Computed values

- AgCl2Li (P-4m2, #115), neutral chlorine-site vacancy (V_Cl), supercell size: 32 atoms: DD-PBE0 calculated energy gap between occupied and unoccupied states 2.457 eV, total spin moment m_s of the cell 1 μ_B, largest local magnetic moment (spin contribution) 0.145 μ_B
- C7GeSi8 (F-43m, #216), neutral silicon on the carbon site (Si_C) (site 1 of 2), supercell size: 64 atoms: r2SCAN+rVV10 calculated energy gap between occupied and unoccupied states 0.000 eV
- Se10Sn4Ti (P-3m1, #164), neutral selenium-site vacancy (V_Se) (site 5 of 5), supercell size: 45 atoms: rVV10 calculated energy gap between occupied and unoccupied states 0.085 eV
- Cl6CoLiRb2 (P-3m1, #164), neutral hydrogen interstitial defect (H_i), supercell size: 30 atoms: PBEsol calculated energy gap between occupied and unoccupied states 0.073 eV
- ordered PtS0.5Se0.75Te0.75, bismuth incorporated on the tellurium sublattice (Bi_Te) (site 1 of 3) in a sheet, 1 out of 6: HSE06+D3(BJ) calculated energy gap between occupied and unoccupied states 0.000 eV
- ordered GaAs0.75Sb0.25 (Pmm2, #25), neutral arsenic-site vacancy (V_As) (site 2 of 2), supercell size: 32 atoms: HSE06 calculated energy gap between occupied and unoccupied states 0.000 eV
- CuLi5O4 (C2/m, #12), cadmium incorporated on the copper sublattice (Cd_Cu), 1 out of 7: PBEsol calculated energy gap between occupied and unoccupied states 0.306 eV
- ordered InTe0.25Se0.5S0.25 (Pm, #6), tin incorporated on the indium sublattice (Sn_In) (site 4 of 8), 1 out of 16: HSE06+D3(BJ) calculated energy gap between occupied and unoccupied states 0.000 eV